{"compound": "Ti4IrCu", "space_group": "P4/mmm", "method": "DFT (r2SCAN)", "formation energy [eV/atom]": -0.44}
{"compound": "RhPt4", "space_group": "R-3m", "method": "hybrid DFT (HSE06)", "remark": "doubtful: it includes the strain energy of another functional's geometry", "formation energy [eV/atom]": 0.00}
{"compound": "Zn2Sn2BiAsSb2", "space_group": "P1", "method": "AM05", "formation energy [eV/atom]": 0.07}
{"compound": "Co5Ni3B4", "space_group": "Amm2", "method": "MACE-MPA-0 (machine-learned potential)", "formation energy [eV/atom]": -0.26}
{"compound": "HfZrTi2As2", "space_group": "Cmcm", "method": "DFT (r2SCAN)", "formation energy [eV/atom]": -1.06}
{"compound": "SrZrO3 (SZO)", "space_group": "Imma", "method": "DFT (PBEsol)", "formation energy [eV/atom]": -3.41, "observed": "SrZrO3 (Pnma): formation enthalpy = -1767.3 kJ/mol (298 K)"}
{"compound": "Zr3Se4", "space_group": "C2/m", "method": "DFT (PBEsol)", "formation energy [eV/atom]": -1.39}
{"compound": "Ti2NbRu3", "space_group": "P4/mmm", "method": "optB88-vdW", "remark": "doubtful: it includes the strain energy of another functional's geometry", "formation energy [eV/atom]": -0.59}
{"compound": "Sr2MnRh4Sb3", "space_group": "P-4m2", "method": "DFT (r2SCAN)", "remark": "not the ground state", "formation energy [eV/atom]": -0.74}
{"compound": "LaBiO4", "space_group": "C2/c", "method": "MACE-MPA-0 (machine-learned potential)", "formation energy [eV/atom]": -2.16}
{"compound": "Sc3Rh2In3", "space_group": "P-62m", "method": "DFT-LDA", "remark": "doubtful: it includes the strain energy of another functional's geometry", "formation energy [eV/atom]": -0.71}
{"compound": "Nb2Pt2Se3STe4", "system": "ultrathin sheet", "method": "DFT (r2SCAN)", "formation energy [eV/atom]": -0.51}